DFT results

GaN (gallium(III) nitride), Al-N pair (Al_Ga–N_i), charge +3, C3v symmetry, local vibrational mode: the 6th highest of 6, shared by the defect's Al and N, 2-fold degenerate, in a phonon gap by DFT (r2SCAN) → share of the mode's kinetic energy (on the defect's Al) 0.45, share of the mode's kinetic energy (on the defect's N) 0.17, share of the mode's kinetic energy (on an N 1.86 Å from the defect's Al, the highest in share of 3 such) 0.05, share of the mode's kinetic energy (on an N 1.86 Å from the defect's Al, the 2nd highest in share of 3 such) 0.05, share of the mode's kinetic energy (on an N 1.86 Å from the defect's Al, the 3rd highest in share of 3 such) 0.05, share of the mode's kinetic energy (on an N 1.12 Å from the defect's N) 0.04